We ran PET-OMat-S (machine-learned potential) on rhombohedral V7Nb6 (#166) and found that its lowest optical phonon frequency at Γ (imaginary shown as negative) is 91.36 cm^-1.

When Lu2O (P-3m1) is calculated with DFT (PBEsol), the lowest optical phonon frequency at Γ (imaginary shown as negative) is 84.25 cm^-1.

We ran SevenNet-l3i5 (machine-learned potential) on tetragonal PdTa (#123) and found that its lowest optical phonon frequency at Γ (imaginary shown as negative) is 106.4 cm^-1.

When monoclinic SrBaGe4 (#10) is calculated with SevenNet-0 (machine-learned potential), the lowest optical phonon frequency at Γ (imaginary shown as negative) is 30.58 cm^-1.

When tetragonal CuCoTi (#107) is calculated with MACE-MPA-0 (machine-learned potential), the lowest optical phonon frequency at Γ (imaginary shown as negative) is 165.8 cm^-1.

We ran DFT (PBEsol) on trigonal lanthanum lutetium oxide (#156) (uniaxial strain ∥ [11-20]: -0.75%) and found that its lowest optical phonon frequency at Γ (imaginary shown as negative) is 99.04 cm^-1, its direction-averaged optical dielectric constant is 4.778 and its isotropically averaged refractive index n(λ → ∞) is 2.186.

We ran PET-MAD-S 1.6 (machine-learned potential) on cubic Cu5La (#216) and found that its lowest optical phonon frequency at Γ (imaginary shown as negative) is 86.64 cm^-1.

When triclinic C28H12F4N4O2S2 (#2) (4 GPa) is calculated with PET-MAD-S 1.6+D3(BJ) (machine-learned potential), the lowest optical phonon frequency at Γ (imaginary shown as negative) is 63.37 cm^-1.

We ran optPBE-vdW on tetragonal Al2Cu5Ca2 (#123) and found that its lowest optical phonon frequency at Γ (imaginary shown as negative) is -66.32 cm^-1.

When orthorhombic Ga5PAs3Sb (#44) is calculated with PET-OMAD-S (machine-learned potential), the lowest optical phonon frequency at Γ (imaginary shown as negative) is 51.42 cm^-1.

We ran PET-OMat-S (machine-learned potential) on cubic Pd4AuY (#216) and found that its lowest optical phonon frequency at Γ (imaginary shown as negative) is 20.43 cm^-1.

We ran MACE-MPA-0 (machine-learned potential) on orthorhombic HfSi3C4 (#38) and found that its lowest optical phonon frequency at Γ (imaginary shown as negative) is 95.04 cm^-1.

When trigonal AlSrGeH (#156) ((10-10)-plane biaxial strain: -1%) is calculated with DFT (PBEsol), the lowest optical phonon frequency at Γ (imaginary shown as negative) is 123.9 cm^-1.

When hexagonal Ga2AgMg6 (#189) is calculated with SevenNet-l3i5 (machine-learned potential), the lowest optical phonon frequency at Γ (imaginary shown as negative) is 52.98 cm^-1.

When hexagonal In3ScC3 (#194) is calculated with PET-OMat-S (machine-learned potential), the lowest optical phonon frequency at Γ (imaginary shown as negative) is 44.23 cm^-1.

We ran DFT (PBEsol) on monoclinic Ga2Mn2Y2Ge (#12) and found that its lowest optical phonon frequency at Γ (imaginary shown as negative) is 74.93 cm^-1.

When tetragonal Hg2Os2LaC (#123) is calculated with PET-OMAD-S (machine-learned potential), the lowest optical phonon frequency at Γ (imaginary shown as negative) is -65.40 cm^-1.

When tetragonal TlPd8 (#139) is calculated with MACE-MPA-0 (machine-learned potential), the lowest optical phonon frequency at Γ (imaginary shown as negative) is 85.89 cm^-1.

We ran PET-OMAD-S (machine-learned potential) on tetragonal Co2RuTa (#123) and found that its lowest optical phonon frequency at Γ (imaginary shown as negative) is 146.1 cm^-1.

When monoclinic Zn2BaCs2Se4 (#12) is calculated with BEEF-vdW, the lowest optical phonon frequency at Γ (imaginary shown as negative) is 33.04 cm^-1.

We ran DFT (PBEsol) on trigonal TiCe2O6 (#164) and found that its lowest optical phonon frequency at Γ (imaginary shown as negative) is -253.7 cm^-1.

We ran PET-OMAD-S (machine-learned potential) on monoclinic Sn2Al5 (#12) and found that its lowest optical phonon frequency at Γ (imaginary shown as negative) is 46.67 cm^-1.

We ran EAM (force field) on trigonal Pt2Co3 (#164) and found that its lowest optical phonon frequency at Γ (imaginary shown as negative) is 31.12 cm^-1.

When cubic CoMoSi (#216) is calculated with DFT (PBEsol), the lowest optical phonon frequency at Γ (imaginary shown as negative) is 274.5 cm^-1.

When CsTlIn2ICl3 (Pm) is calculated with PET-OMat-S (machine-learned potential) (remark: doubtful: it relaxed to a cell whose proportions differ from the given one's by over 8%), the lowest optical phonon frequency at Γ (imaginary shown as negative) is 17.41 cm^-1.

When monoclinic Sn4Ag2Cu (#12) is calculated with hybrid DFT (HSE06), the lowest optical phonon frequency at Γ (imaginary shown as negative) is 51.41 cm^-1.

We ran rVV10 on trigonal Zr3TiS4Se4 (#156) and found that its lowest optical phonon frequency at Γ (imaginary shown as negative) is 11.70 cm^-1.

When trigonal Ni2IrV2Si4 (#156) is calculated with PET-OMat-S (machine-learned potential), the lowest optical phonon frequency at Γ (imaginary shown as negative) is 78.12 cm^-1.

We ran PET-OMat-S (machine-learned potential) on tetragonal ZrGe4SiN8 (#82) and found that its lowest optical phonon frequency at Γ (imaginary shown as negative) is 65.74 cm^-1.

We ran hybrid DFT (HSE06) on monoclinic Sn4Ag2In (#12) and found that its lowest optical phonon frequency at Γ (imaginary shown as negative) is 13.26 cm^-1.

We ran HISS on BaPbO2 (P4/mmm) and found that its lowest optical phonon frequency at Γ (imaginary shown as negative) is -293.7 cm^-1.

When cubic CuCoP (#216) is calculated with DFT (PBEsol), the lowest optical phonon frequency at Γ (imaginary shown as negative) is 225.6 cm^-1.